DFT results

We ran DFT-HSE06 on the SnGeSi (010) surface (No. 74) (H-terminated 8.4 Å slab) and found that its electron affinity χ is 3.51 eV.
We ran DFT-PBEsol on the MnHgTe2 (11-20) surface (No. 166) (3.8 Å thin film) and found that its electron affinity χ is 4.60 eV.
We ran MS1 on the SrYAgSSe2 (110) surface (No. 63) (3.9 Å thin film) and found that its electron affinity χ is 3.21 eV.
We ran DFT-r2SCAN on Ti substituting for Sc in a sheet of scandium iodide (ScI3) (1 out of 8) and found that its electron affinity χ is 4.76 eV.
We ran DFT-PBEsol on the Ba2PbF6 (001) surface (No. 71) (19.2 Å thin film) and found that its electron affinity χ is 0.60 eV.
We ran DFT (LDA) on a 2D sheet of BiNO4 (No. 39) (1-layer) and found that its electron affinity χ is 5.71 eV.
When a 2D sheet of arsenic trioxide (As2O3) (No. 4) (2-layer) is calculated with rVV10 (remark: doubtful), the electron affinity χ is 2.68 eV.
We ran DFT (LDA) on the ordered AlAs0.5Sb0.5 (010) surface (No. 26) (21.7 Å thin film) and found that its electron affinity χ is 4.31 eV.
We ran AM05 on the Cs2In2As2O (010) surface (No. 12) (10.8 Å thin film) and found that its electron affinity χ is 2.54 eV.
When the ScCuOS (11-20) surface (No. 166) (9.0 Å thin film) is calculated with DFT (LDA), the electron affinity χ is 4.17 eV.
When the Mg2CdS3 (010) surface (No. 43) (18.1 Å thin film) is calculated with DFT-r2SCAN, the electron affinity χ is 3.50 eV.
When the 2H delafossite silver aluminate (10-10) surface (7.5 Å thin film) is calculated with DFT-r2SCAN, the electron affinity χ is 3.82 eV.
When the ordered Cd0.75Zn0.25S0.75Te0.25 (11-20) surface (No. 156) (4.1 Å thin film) is calculated with DFT-HSE06, the electron affinity χ is 3.17 eV.
We ran DFT-PBEsol on the (010) surface of SnGeSeTe (Cc) (8.4 Å film) and found that its electron affinity χ is 4.16 eV.
When the GaAl2P3 (10-10) surface (No. 157) (17.3 Å thin film) is calculated with HSEsol, the electron affinity χ is 3.71 eV.
When the (100) surface of Mg2TaN3 (Cmc21) (15.2 Å film) is calculated with DFT-PBEsol, the electron affinity χ is 2.02 eV.
When the (100) surface of TlSe-type InGaSe2 (I4/mcm) (4.1 Å film) is calculated with DFT (LDA), the electron affinity χ is 5.23 eV.
We ran DFT (LDA) on the ordered Mg0.5Cd0.25Zn0.25Se (010) surface (No. 8) (4.2 Å thin film) and found that its electron affinity χ is 3.57 eV.
When the Tl2TiCl2Br4 (110) surface (No. 12) (11.5 Å thin film) is calculated with DFT-PBEsol, the electron affinity χ is 5.01 eV.
When the InGaNAs (010) surface (No. 8) (9.2 Å thin film) is calculated with DFT-HSE06, the electron affinity χ is 4.44 eV.
When the CsLiSeO4 (110) surface (No. 216) (5.8 Å thin film) is calculated with r2SCAN+rVV10, the electron affinity χ is 1.01 eV.
We ran DFT-r2SCAN on the (100) surface of BaLaFeO4 (I4mm) (3.8 Å film) and found that its electron affinity χ is 2.50 eV.
We ran BEEF-vdW on the AgBS2 (001) surface (No. 15) (9.2 Å thin film) and found that its electron affinity χ is 4.33 eV.
We ran MS1 on the (010) surface of MgVO3 (Cmcm) (20.3 Å film) and found that its electron affinity χ is 3.49 eV.